Computed values

| formula | system | theory | remark | quadrupole coupling eQVzz/h of ⁶⁹Ga [MHz] |
|---|---|---|---|---|
| hexagonal GaN | Mg–Zn complex (Mg_{Ga}–Zn_{Ga}), charge -1, spin 1/2, about C1 symmetry, nucleus: Ga with 4 N at 1.92 to 1.95 Å, 1.92 Å from the atom with the most spin, mean of 2 alike | PBEsol on HSE06 geometries | the sign means little, as η is near 1 | 4.72 |